DFT results

We ran PET-MAD-S 1.6 (machine-learned potential) on the neutral Sb vacancy (next to 4 Ga) in Ga₄AlAs₂Sb₃ (Cm, no. 8) (30-atom supercell, elemental reference states) and found that its defect formation energy is 3.12 eV.